DFT results

1. bare Ir(111), surface Ir atom (bonded to 9 Ir, and to O of the adsorbate; 0.1 Å above the adsorbate-free surface's top heavy atom; one of 3 alike) beside adsorbed atomic O, coverage 0.98 per nm²: r2SCAN ΔSCF on r2SCAN+rVV10 geometries core-level Ir 4f7/2 binding energy (from the Fermi level, calibrated to one measured line) 60.60 eV, core-level Ir 4f7/2 binding-energy shift (relative to the substrate's own line) -0.21 eV, initial-state part of the Ir 4f7/2 shift (relative to the substrate's own line) -0.23 eV, final-state (screening) part of the Ir 4f7/2 shift (relative to the substrate's own line) 0.02 eV